According to r2SCAN meta-GGA, WC (space group P-6m2) (WC-type structure, in shear on (10-10) along [0001], other stresses relaxed) (remark: this method missed its lab check) has an ideal shear strength (first maximum of the true stress) of 34.3 GPa and a ratio of ideal shear strength to shear modulus of 0.108.